First-principles data

Compound & Case & Method & Remark & Result \\
\hline
unfunctionalized RuAl(110) & ordered monolayer of the amine C10H6F17N (R-NH2 → RNH2*, R = 1H,1H,2H,2H-perfluorodecyl), molecular coverage 2.28 nm⁻², 2 per periodic cell & rev-vdW-DF2 & not checked against measurements; r2SCAN+rVV10's magnetism here may be an artefact & SAM formation energy per molecule vs the unfunctionalized surface and gas-phase precursor (negative if exothermic) -1.86 eV; reaction energy per unit area relative to the uncoated surface and gas-phase molecules (negative = favorable) -4.2 eV/nm²; work function of the unfunctionalized surface 4.94 eV \\
bare Nb(110) & ordered monolayer of the thiol C18H38S (R-SH → RS* + ½ H2, R = octadecyl), 4.34 molecules per nm², 1 per cell & r2SCAN+rVV10 on rev-vdW-DF2 geometries & not checked against measurements & SAM formation energy per molecule vs the unfunctionalized surface and gas-phase precursor (negative if exothermic) -4.42 eV; work function of the unfunctionalized surface 4.68 eV \\
clean Ag(111) & ordered monolayer of the phosphonic acid C7H9O3P (R-PO(OH)2 → RPO3H* + ½ H2, R = benzyl), molecular coverage 4.63 nm⁻², 2 per periodic cell & BEEF-vdW on rev-vdW-DF2 geometries & not checked against measurements & SAM formation energy per molecule vs the unfunctionalized surface and gas-phase precursor (negative if exothermic) -0.97 eV; work function of the unfunctionalized surface 4.65 eV \\
clean Ta(110) & ordered monolayer of the alcohol C18H38O (R-OH → RO* + ½ H2, R = octadecyl), molecular coverage 4.35 nm⁻², 1 per periodic cell & optB88-vdW on rev-vdW-DF2 geometries & not checked against measurements & SAM formation energy per molecule vs the unfunctionalized surface and gas-phase precursor (negative if exothermic) -4.22 eV \\
bare wurtzite ZnO(10-10) & ordered monolayer of the phosphonic acid C12H11O3P (R-PO(OH)2 → RPO3H* + H*, R = biphenyl-4-yl, H* on a surface anion), 2.98 molecules per nm², 1 per cell & rev-vdW-DF2 & not checked against measurements & SAM formation energy per molecule vs the unfunctionalized surface and gas-phase precursor (negative if exothermic) -3.78 eV; reaction energy per unit area relative to the uncoated surface and gas-phase molecules (negative = favorable) -11.3 eV/nm² \\
bare α-Al2O3(0001) & ordered monolayer of the carboxylic acid C12H25NO2 (R-COOH → RCOO* + H*, R = 11-aminoundecyl, H* on a surface anion), 5.11 molecules per nm², 1 per cell & optB88-vdW on rev-vdW-DF2 geometries & not checked against measurements & SAM formation energy per molecule vs the unfunctionalized surface and gas-phase precursor (negative if exothermic) -3.62 eV \\
bare CoSi2(111), ending in a Si-Co-Si trilayer & ordered monolayer of the carboxylic acid C9H18O2 (R-COOH → RCOO* + ½ H2, R = octyl), 4.1 molecules per nm², 2 per cell & BEEF-vdW on rev-vdW-DF2 geometries & not checked against measurements & SAM formation energy per molecule vs the unfunctionalized surface and gas-phase precursor (negative if exothermic) -1.63 eV; work function of the unfunctionalized surface 5.37 eV \\
bare Re(0001) & ordered monolayer of the carboxylic acid C19H38O2 (R-COOH → RCOO* + ½ H2, R = octadecyl), 5.08 molecules per nm², 1 per cell & optB88-vdW on rev-vdW-DF2 geometries & not checked against measurements & SAM formation energy per molecule vs the unfunctionalized surface and gas-phase precursor (negative if exothermic) -3.53 eV \\
diamond(111), with one H on each top C atom & ordered monolayer of the alkene C20H40 (C-H* + R-CH=CH2 → C-CH2CH2R*, R = octadecyl), 4.56 molecules per nm², 1 per cell & BEEF-vdW on rev-vdW-DF2 geometries & not checked against measurements & SAM formation energy per molecule vs the unfunctionalized surface and gas-phase precursor (negative if exothermic) -0.99 eV \\
clean Ir(111) & ordered monolayer of the thiol C11H24OS (R-SH → RS* + ½ H2, R = 11-hydroxyundecyl), molecular coverage 4.49 nm⁻², 2 per periodic cell & r2SCAN+rVV10 on rev-vdW-DF2 geometries & not checked against measurements; a thicker slab probably binds a little more strongly & SAM formation energy per molecule vs the unfunctionalized surface and gas-phase precursor (negative if exothermic) -2.87 eV \\
unfunctionalized AlN(10-10) & ordered monolayer of the carboxylic acid C12H22O2 (R-COOH → RCOO* + H*, R = undec-10-enyl, H* on a surface anion), molecular coverage 2.59 nm⁻², 2 per periodic cell & BEEF-vdW on rev-vdW-DF2 geometries & not checked against measurements & SAM formation energy per molecule vs the unfunctionalized surface and gas-phase precursor (negative if exothermic) -4.84 eV \\
bare β-Ga2O3(010) & ordered monolayer of the amine C8H19N (R-NH2 → RNH2*, R = octyl), 4.37 molecules per nm², 3 per cell & rev-vdW-DF2 & not checked against measurements; the uncoated surface has a lower, rebuilt form; includes a rearrangement of the surface & SAM formation energy per molecule vs the unfunctionalized surface and gas-phase precursor (negative if exothermic) -2.17 eV; reaction energy per unit area relative to the uncoated surface and gas-phase molecules (negative = favorable) -9.5 eV/nm² \\
bare WC(0001), ending in W & ordered monolayer of the carboxylic acid C7H6O2 (R-COOH → RCOO* + ½ H2, R = phenyl), molecular coverage 3.42 nm⁻², 1 per periodic cell & rev-vdW-DF2 & not checked against measurements & SAM formation energy per molecule vs the unfunctionalized surface and gas-phase precursor (negative if exothermic) -2.11 eV; reaction energy per unit area relative to the uncoated surface and gas-phase molecules (negative = favorable) -7.2 eV/nm²; work function of the unfunctionalized surface 5.10 eV \\
unfunctionalized TiN(100) & ordered monolayer of the alcohol C12H26O (R-OH → RO* + ½ H2, R = dodecyl), molecular coverage 3.2 nm⁻², 2 per periodic cell & BEEF-vdW on rev-vdW-DF2 geometries & not checked against measurements & SAM formation energy per molecule vs the unfunctionalized surface and gas-phase precursor (negative if exothermic) -1.87 eV; work function of the unfunctionalized surface 3.14 eV \\
bare anatase TiO2(101) & ordered monolayer of the phosphonic acid C12H24F3O3P (R-PO(OH)2 → RPO3H* + H*, R = 12,12,12-trifluorododecyl, H* on a surface anion), 2.58 molecules per nm², 1 per cell & r2SCAN+rVV10 on rev-vdW-DF2 geometries & not checked against measurements & SAM formation energy per molecule vs the unfunctionalized surface and gas-phase precursor (negative if exothermic) -3.48 eV \\
clean Au(111) & ordered monolayer of the carboxylic acid C8H8O2 (R-COOH → RCOO* + ½ H2, R = benzyl), molecular coverage 3.92 nm⁻², 2 per periodic cell & BEEF-vdW on rev-vdW-DF2 geometries & not checked against measurements; without the herringbone reconstruction & SAM formation energy per molecule vs the unfunctionalized surface and gas-phase precursor (negative if exothermic) 0.37 eV; work function of the unfunctionalized surface 5.39 eV \\
clean Co(0001) & ordered monolayer of the thiol C6H5F9S (R-SH → RS* + ½ H2, R = 1H,1H,2H,2H-perfluorohexyl), molecular coverage 2.72 nm⁻², 1 per periodic cell & r2SCAN+rVV10 on rev-vdW-DF2 geometries & not checked against measurements & SAM formation energy per molecule vs the unfunctionalized surface and gas-phase precursor (negative if exothermic) -2.11 eV; work function of the unfunctionalized surface 5.10 eV \\
clean Ni(111) & ordered monolayer of the amine C18H39N (R-NH2 → RNH2*, R = octadecyl), molecular coverage 4.81 nm⁻², 1 per periodic cell & rev-vdW-DF2 & not checked against measurements & SAM formation energy per molecule vs the unfunctionalized surface and gas-phase precursor (negative if exothermic) -2.25 eV; reaction energy per unit area relative to the uncoated surface and gas-phase molecules (negative = favorable) -10.8 eV/nm²; work function of the unfunctionalized surface 5.38 eV \\
unfunctionalized ZrN(100) & ordered monolayer of the carboxylic acid C7H6O2 (R-COOH → RCOO* + ½ H2, R = phenyl), molecular coverage 3.18 nm⁻², 1 per periodic cell & r2SCAN+rVV10 on rev-vdW-DF2 geometries & not checked against measurements & SAM formation energy per molecule vs the unfunctionalized surface and gas-phase precursor (negative if exothermic) -3.45 eV; work function of the unfunctionalized surface 2.28 eV \\
bare GaN(10-10) & ordered monolayer of the sulfonic acid C12H26O3S (R-SO3H → RSO3* + H*, R = dodecyl, H* on a surface anion), 4.06 molecules per nm², 2 per cell & BEEF-vdW on rev-vdW-DF2 geometries & not checked against measurements & SAM formation energy per molecule vs the unfunctionalized surface and gas-phase precursor (negative if exothermic) -3.86 eV \\
uncoated rutile-phase SnO2(110) & ordered monolayer of the phosphonic acid C12H27O3P (R-PO(OH)2 → RPO3H* + H*, R = dodecyl, H* on a surface anion), molecular coverage 2.33 nm⁻², 1 per periodic cell & rev-vdW-DF2 & not checked against measurements; sensitive to the slab's thickness; protons moved, so the layer isn't quite the equation's product & SAM formation energy per molecule vs the unfunctionalized surface and gas-phase precursor (negative if exothermic) -4.55 eV; reaction energy per unit area relative to the uncoated surface and gas-phase molecules (negative = favorable) -10.6 eV/nm² \\
clean Ti(0001) & ordered monolayer of the carboxylic acid C13H26O2 (R-COOH → RCOO* + ½ H2, R = dodecyl), molecular coverage 5.39 nm⁻², 2 per periodic cell & BEEF-vdW on rev-vdW-DF2 geometries & not checked against measurements; r2SCAN+rVV10's magnetism here may be an artefact; a carboxylate has bent over, and binds through its carbon too; without spin, though the layer may be magnetic & SAM formation energy per molecule vs the unfunctionalized surface and gas-phase precursor (negative if exothermic) -4.47 eV \\
clean Rh(111) & ordered monolayer of the sulfonic acid C4H10O3S (R-SO3H → RSO3* + ½ H2, R = butyl), molecular coverage 4.6 nm⁻², 2 per periodic cell & BEEF-vdW on rev-vdW-DF2 geometries & not checked against measurements & SAM formation energy per molecule vs the unfunctionalized surface and gas-phase precursor (negative if exothermic) -0.85 eV; work function of the unfunctionalized surface 5.36 eV \\
clean Mo(110) & ordered monolayer of the carboxylic acid C8H8O2 (R-COOH → RCOO* + ½ H2, R = benzyl), molecular coverage 3.58 nm⁻², 1 per periodic cell & optB88-vdW on rev-vdW-DF2 geometries & not checked against measurements; a carboxylate has bent over, and binds through its carbon too & SAM formation energy per molecule vs the unfunctionalized surface and gas-phase precursor (negative if exothermic) -2.87 eV \\